DFT results

HSEsol predicts that Ag4Cd8IIn3MgSe15 [Pm] has an enthalpy of formation of -0.66 eV per atom.

a hydrogen-like model (on r2SCAN's band mass) predicts that H_i in K2O7Sn3 [Pnma] (remark: a hydrogen-like estimate) has a H_i donor depth below the CBM, calculated with the HSE06 hybrid functional of 0.06 eV and a HSE06 ionization energy of the deepest defect level, measured from the nearer band edge of 0.06 eV.

r2SCAN meta-GGA predicts that Cu2F2H3KO8P2 [C2/m] has a density of 3.32 g/cm³, an energy relative to the most stable decomposition products of 5 meV/atom and an E_coh per atom of 4.43 eV per atom.

r2SCAN meta-GGA gives Sc2FeCo5B2 [P4/mbm] a shear modulus of 124 GPa and a Young's modulus (Y) of 306 GPa.

r2SCAN meta-GGA predicts that the (110) surface of MnGa4 [Im-3m] (remark: on (110), nearest to Mn) has a r2SCAN H2(g) dissociative chemisorption barrier of 0.25 eV and a r2SCAN transition-state energy for H2 dissociation of 0.25 eV.

HSE06 hybrid DFT predicts that B13Be2Y [C2/m] has a theoretical energy gap of 0.00 eV.

r2SCAN meta-GGA gives N5Zr4 [R-3m] a net spin moment of 0.00 Bohr magnetons per atom.

r2SCAN meta-GGA predicts that Co2HfSi [P63/mmc] has a bulk modulus B_0 of 221 GPa.

r2SCAN meta-GGA gives Ge2Hf11N10 [P-3m1] a net spin moment of 0.00 Bohr magnetons per atom.

HSE06 hybrid DFT gives B2BeO4 [I-42d] a theoretical E_g (direct) of 9.94 eV, a density of 3.45 g/cm³ and an energy relative to the most stable decomposition products of 133 meV/atom.

HSE06 hybrid DFT gives ordered Rb0.5KNa0.5Mg3SnO6 [C2/m] a theoretical E_g (direct) of 5.05 eV.

r2SCAN meta-GGA gives a Pt9Rh7Ta4(001) slab [P4/mmm] a surface energy per unit area of 1.88 J m⁻².